First-principles data

- monoclinic YLuI3Cl3 in C2, monoclinic: r²SCAN+rVV10 heat of formation -2.06 eV atom⁻¹
- Na5Co2F12 in R3: r²SCAN+U cell volume per atom 13.2 A^3/atom
- orthorhombic Al3SeS2Cl3 in Pmn2_1, orthorhombic: r²SCAN+rVV10 magnetic moment 0.00 Bohr magnetons per atom
- orthorhombic ZnNaN in Pmn2_1, orthorhombic: r²SCANh theoretical direct gap Eg^dir 0.25 eV, theoretical density 4.05 g cm⁻³
- tetragonal TcV4As4 in I4/m, tetragonal: DFT (r2SCAN) theoretical density 7.15 g cm⁻³, energy above the lowest-energy combination of other phases 35 meV atom⁻¹, energy of cohesion 4.60 eV atom⁻¹, D(EF) 0.69 per eV per atom
- rhombohedral MnCoF6 in R-3, rhombohedral: r²SCAN+U cell volume per atom 11.8 A^3/atom
- tetragonal Co2Sr3N4 in I4/mmm, tetragonal: DFT (r2SCAN) theoretical density 4.62 g cm⁻³, energy above the lowest-energy combination of other phases 72 meV atom⁻¹, energy of cohesion 4.31 eV atom⁻¹
- monoclinic Au5CsTe3 in P2_1/m, monoclinic: hybrid DFT (HSE06) theoretical direct gap Eg^dir 1.25 eV